{"formula": "Sn", "sg": "Cmcm", "xc": "vdW-DF3-opt2", "DOS near EF (about ±0.4 eV) [states/eV per atom]": 0.109}
{"formula": "lithium thiophosphate", "sg": "I-43m, no. 217", "xc": "GGA-PBEsol", "ΔEf [eV atom⁻¹]": -0.9}